Ti-Fe compound Ti3Fe in Immm by r²SCAN => E_f -0.08 eV atom⁻¹
Hf-Ti-Pt compound Hf2TiPt9 in P-3m1 by r²SCAN => lowest zone-center optical phonon frequency (negative if imaginary) 66.57 cm^-1
YZrP2 (yttrium zirconium phosphide) in P4/mmm by r²SCAN => phonon resistivity ρph perpendicular to c at room temperature 33.47 μΩ·cm, ρc (phonon-limited, 300 K) 19.23 μΩ·cm, electron-phonon coupling parameter 0.526, electron mean free path at room temperature 6.047 nm
Li2PbGeS4 in I-42m by HSE06 => computed minimum vertical band gap 3.130 eV
GeSn6C in P3m1 by HSE06 => density of states within about 0.2 eV of the Fermi energy 0.221 states/eV per atom
Pb3ZnSe2Te2 in R-3m by HSE06 => computed minimum vertical band gap 0.870 eV
Cs-Cu-Ag compound Cs4Cu3Ag in Pmm2, +1% isotropic strain within the (001) plane by PBEsol => lowest zone-center optical phonon frequency (negative if imaginary) 16.04 cm^-1
Ge2Si3C3 in P3m1, under +1.5% shear between [11-20] and [1-100] by PBEsol => lowest zone-center optical phonon frequency (negative if imaginary) 45.68 cm^-1
AcSBr in P4/nmm by r²SCAN+D3(BJ) => one-third of the trace of the high-frequency dielectric tensor 4.418, mean long-wavelength refractive index 2.102, birefringence Δn (ne − no) -0.087
CrSi2 in Fddd, +2% biaxial strain in the (001) plane by PBEsol => strain energy per atom 9.102 meV atom⁻¹, mean in-plane stress (negative in compression) 6.037 GPa
ordered Cd0.25Zn0.75O in Pmm2 by PET-OMat-S+D3(BJ) (machine-learned potential) => cell volume per atom 13.1 Å3/atom
K2Li2TiSe4 in C222 by vdW-DF => computed minimum vertical band gap 1.716 eV